First-principles data

## one Pb atom on a free-standing 1H-MoSe2 sheet with an isolated Mo vacancy
r²SCAN+rVV10 results
remark: not checked against measurements; leaving the opening costs more
trans-sheet penetration energy barrier measured from the deepest adsorption or binding site: 1.41 eV

## single Zr atom on freestanding 1T-PtSe2 monolayer with two Se vacancies at nearest sites on opposite faces
rev-vdW-DF2 on r²SCAN+rVV10 geometries results
remark: not checked against measurements; may not be converged; assumes that the spin changes freely; leaving the opening costs more; at its deepest site the atom has taken the place of one Pt, which it pushed off; a lower state that displaces an atom of the sheet isn't counted
trans-sheet penetration energy barrier measured from the deepest adsorption or binding site: 1.20 eV

## one O atom on free-standing pristine monolayer 1H-WSe2
RPBE-D3(0) on r²SCAN+rVV10 geometries results
remark: r2SCAN+rVV10 missed the one such barrier measured; a lower site may be missing; the highest hop lies on one face, not in the crossing; partly strain, at r2SCAN+rVV10's lattice constant
E_pen from the most stable site: 1.73 eV

## one Mo atom on free-standing monolayer 1T-HfSe2 with two Se vacancies, one in each face and as close as they can be
rev-vdW-DF2 on r²SCAN+rVV10 geometries results
remark: not checked against measurements; may not be converged; the empty opening is metastable
trans-sheet penetration energy barrier measured from the deepest adsorption or binding site: 1.02 eV

## one Mn atom on free-standing pristine monolayer WSe2 in the 1H phase, under 4% biaxial tension
HSE06+rVV10 on r²SCAN+rVV10 geometries results
remark: not checked against measurements; assumes that the spin changes freely
trans-sheet penetration energy barrier measured from the deepest adsorption or binding site: 0.92 eV

## single Re atom on freestanding 1T-TiS2 monolayer with two S vacancies at nearest sites on opposite faces
rev-vdW-DF2 on r²SCAN+rVV10 geometries results
remark: not checked against measurements; the empty opening is metastable; assumes that the spin changes freely; a lower state that displaces an atom of the sheet isn't counted
trans-sheet penetration energy barrier measured from the deepest adsorption or binding site: 1.26 eV